{"compound": "Ir7Ni", "space_group": "Fm-3m, #225", "system": "substitutional Ru impurity at the Ir site (Ru_Ir) (next to 12 Ir), 1 in every 28 substituted", "method": "HSE06", "density of states N(E) averaged over approximately EF ± 0.4 eV [states/eV per atom]": 0.580, "spin polarization near EF [%]": -19.65, "M_tot per cell [Bohr magnetons]": 10.85, "maximum local spin moment [Bohr magnetons]": 1.307}
{"compound": "SrAu4As2", "space_group": "P42/mnm, #136", "system": "neutral As vacancy (V_As), periodic cell with 28 atoms", "method": "r²SCAN", "density of states N(E) averaged over approximately EF ± 0.4 eV [states/eV per atom]": 0.279}
{"compound": "strontium disilicide (SrSi2)", "space_group": "R-3m, #166", "method": "r2SCAN+SOC", "density of states N(E) averaged over approximately EF ± 0.4 eV [states/eV per atom]": 0.154}
{"compound": "BaAg6In6", "space_group": "C2/m, #12", "system": "neutral In vacancy (V_In) (site 2 of 3), periodic cell with 26 atoms", "method": "LDA", "density of states N(E) averaged over approximately EF ± 0.4 eV [states/eV per atom]": 0.387}
{"compound": "SrMg2ScAu4", "space_group": "R-3m", "system": "neutral Mg-on-Sc antisite, 32-atom cell", "method": "SOGGA", "density of states N(E) averaged over approximately EF ± 0.4 eV [states/eV per atom]": 0.490}
{"compound": "vanadium tetraphosphide (VP4)", "space_group": "C2/c, #15", "method": "r²SCAN", "density of states N(E) averaged over approximately EF ± 0.4 eV [states/eV per atom]": 0.441}
{"compound": "IrRh3", "space_group": "Pm-3m", "system": "Co substituting for Rh, 1 in 24", "method": "PBEsol", "density of states N(E) averaged over approximately EF ± 0.4 eV [states/eV per atom]": 1.249, "spin polarization near EF [%]": -0.08, "M_tot per cell [Bohr magnetons]": 1.743, "maximum local spin moment [Bohr magnetons]": 1.540}
{"compound": "Ir3Sn7", "space_group": "Im-3m, #229", "system": "substitutional Pt impurity at the Ir site (Pt_Ir), 1 in every 12 substituted", "method": "HSEsol", "density of states N(E) averaged over approximately EF ± 0.4 eV [states/eV per atom]": 0.218}